Crystal	Case	Method	Remark	Result
reaction HI* → H* + I* on Ru(0001) precovered with 1.3 cod per nm²	1.59 nm² cell, cod: 1,5-cyclooctadiene	harmonic transition-state theory on RPBE//rev-vdW-DF2	the saddle is mainly another motion than the bond's breaking	log10 k$_{fwd}$ (s⁻¹) at 200 °C 12.5; log10 k$_{fwd}$ (s⁻¹) at 300 °C 12.7; log10 k$_{fwd}$ (s⁻¹) at 400 °C 12.8; lg(k$_{rev}$/s⁻¹) at 300 °C, site-normalised, unit coverages -6.4
(CH3)2NNH2* → CH3N(CH2)NH2* + H* on Mo(110) precovered with 10.7 CO/nm²	surface cell area 1.12 nm²	harmonic transition-state theory on optB88-vdW//rev-vdW-DF2	the same calculation in rev-vdW-DF2 missed its lab check on clean surfaces' barriers; the barrier may be too high, as the path starts above the reactants' lowest state; may be too fast, as any rise to the separated fragments isn't counted; further bonds break past the saddle	log10 k$_{fwd}$ (s⁻¹) at 200 °C 4.5; log10 k$_{fwd}$ (s⁻¹) at 300 °C 6.1; log10 k$_{fwd}$ (s⁻¹) at 400 °C 7.3
reaction HCOOH* → HCO* + OH* on Rh(211) precovered with 1.7 (MeCp) per nm²	cell cross-section 1.78 nm^2	harmonic transition-state theory on RPBE//rev-vdW-DF2	the layer has a lower arrangement that the search missed	log10 k$_{fwd}$ (s⁻¹) at 200 °C 8.2; log10 k$_{fwd}$ (s⁻¹) at 300 °C 9.1; log10 k$_{fwd}$ (s⁻¹) at 400 °C 9.7
CHC* + O* → C2* + OH* step on the (100) surface of Ir	-	harmonic transition-state theory on r²SCAN+rVV10//rev-vdW-DF2	the same calculation in rev-vdW-DF2 missed its lab check on barriers	common logarithm of the rate constant of the forward reaction in s⁻¹ per site, at 200 °C and unit coverages 1.2; common logarithm of the rate constant of the forward reaction in s⁻¹ per site, at 300 °C and unit coverages 3.3; common logarithm of the rate constant of the forward reaction in s⁻¹ per site, at 400 °C and unit coverages 4.8; lg(k$_{rev}$/s⁻¹) at 300 °C, site-normalised, unit coverages 9.4